{"compound": "HfZr4C5", "space_group": "I4/mmm", "method": "phonons alone in r²SCAN, at 300 K", "mean free path of electrons at 300 K in r2SCAN [nm]": 20.3}
{"compound": "La2(CN2)NCl", "space_group": "Cmmm", "method": "Boltzmann equation in the hybrid HSE06", "share of the lattice thermal conductivity that is tunnelling between modes at 300 K by the Boltzmann equation in HSE06 [%]": 10.85, "ratio of the best direction's lattice thermal conductivity to the worst's at 300 K by the Boltzmann equation in HSE06": 2.62, "lattice thermal conductivity in its worst direction at 300 K by the Boltzmann equation in HSE06 [W/(m K)]": 1.78, "mean width of the phonons, as a share of their frequency, at 300 K by the Boltzmann equation in HSE06 [%]": 2.69, "mean lattice thermal conductivity in HSE06 at 300 K [W/(m K)]": 2.84}
{"compound": "Heusler Ni2HfAl", "method": "r2SCAN", "volume [Å³ per atom]": 13.7}
{"compound": "RbIn2As2", "space_group": "C2/m", "method": "r²SCAN+rVV10", "net magnetic moment [μB per atom]": 0.00}